| Crystal | Space group | Case | Method | Remark | Result |
|---|---|---|---|---|---|
| Na3Pb2 | C2/m | - | PET-OMat-S (machine-learned potential) | - | E_form -0.14 eV atom⁻¹ |
| rhombohedral Mg2AsBr | R3m | - | PET-MAD-S 1.6+D3(BJ) (machine-learned potential) | - | elastic stiffness constant C44 11.68 GPa |
| orthorhombic HfTiN | Cmmm | (1 0 0)-oriented surface, t_film = 10.4 Å | SevenNet-l3i5 (machine-learned potential) | - | surface energy γ 1.46 J m⁻² |
| SnGeSi2O8 | Imm2 | neutral O vacancy (site 3 of 4), 36-atom cell | HSE06@PBE | - | calculated largest gap near EF 3.192 eV; calculated E_LUMO − E_HOMO 3.192 eV |
| fluorite-type SrCl2 | Fm-3m | (110) surface, 7.3 Å film | HSE06@PBE | - | ionisation energy 6.95 eV |
| trigonal BAlN2 | P3m1 | (11-20)-oriented surface, t_film = 7.1 Å | HSE | - | calculated E_gap 3.57 eV |
| monoclinic In2SeS | Cm | nanosheet, 1-layer slab | PBE+D3(BJ) | - | cleaving energy 0.30 J m⁻² |
| BN | - | Si substituting for N in a sheet, 1 in 16 | PBE+D3 | doubtful | ionisation energy 5.29 eV |
| monoclinic AlGaCl6 | C2 | nanosheet, 1-layer slab | PBE+D3(BJ) | - | cleaving energy 0.18 J m⁻² |
| Mg4CdCuO6 | P2/m | N substituting for O (site 1 of 4), 16.7% N | PW91 | doubtful: the moment doesn't fit the electron count, so bands are partly filled on this k-mesh | total spin magnetic moment of the cell 1.881 Bohr magnetons; maximum local spin moment 0.784 Bohr magnetons |
| trigonal CaZn2As2 | P-3m1 | (11-20)-oriented surface, t_film = 8.4 Å | HSE06@PBE | - | electron affinity (EA) 3.02 eV |
| triclinic Re3S4Cl | P-1 | nanosheet, 2-layer | HSE06@PBE | - | electron affinity (EA) 5.01 eV |
| monoclinic ZrSnSe4 | P2/m | - | LDA | doubtful: it includes the strain energy of another functional's geometry | E_form -0.78 eV atom⁻¹ |
| Bi2O2Te | I4/mmm | (101) surface, 11.5 Å film | GGA-PBE | - | ionisation energy 3.99 eV |
| moncheite (PtTe2) | - | neutral native Pt interstitial (Pt_i), 27-atom supercell, Te-rich conditions | GGA-PBEsol | - | formation enthalpy 2.44 eV |
| tetragonal Pb2ZrTiO4S2 | I4mm | N substitutional on S (NS) (next to 1 Zr), on 1 of 6 sublattice sites | LDA | - | energy of substitution 2.49 eV |
| rhombohedral Hf3ZrMoWN6 | R3 | neutral Mo vacancy (VMo), simulation box of 48 atoms | GGA-PBEsol | - | density of states within about 0.4 eV of the Fermi energy 0.349 states/eV per atom |
| orthorhombic TaNbP2 | Imm2 | Si substitutional on P (SiP) (site 3 of 6), 16.7% Si doping | GGA-PBE | - | lattice parameter along the a axis 3.370 Å; b lattice parameter 3.336 Å; c 34.38 Å; mean dopant-site bond length (CN = 6) 2.586 Å; relative variation of the volume per atom 1.069 % |
| TiCuAl | P3m1 | - | PET-OMat-S (machine-learned potential) | - | E_form -0.09 eV atom⁻¹ |
| ScCd3 | P63/mmc | (0001) surface, 7.4 Å film | GGA-PBE | - | surface energy γ 0.78 J m⁻² |
| rhombohedral CdZnSeTe | R3m | (11-20)-oriented surface, t_film = 19.7 Å | GGA-PBE | - | calculated smallest direct gap 1.020 eV |
| monoclinic Cu3In2AlO6 | C2/m | (0 1 0)-oriented surface, t_film = 4.8 Å | GGA-PBE | - | mean nearest-neighbour distance 1.892 Å; film thickness (nucleus to nucleus) 3.062 Å; min. internuclear distance 1.828 Å |
| cubic LiPdAl2 | Fm-3m | Ni substitutional on Pd (NiPd), 25% Ni doping | GGA-PBEsol | doubtful | density of states within about 0.4 eV of the Fermi energy 0.221 states/eV per atom |
| Hg3Zn3Se3Te2S | P31m | neutral Hg-on-Zn antisite, 36-atom cell, from the pure elements | GGA-PBE | - | formation enthalpy 0.85 eV |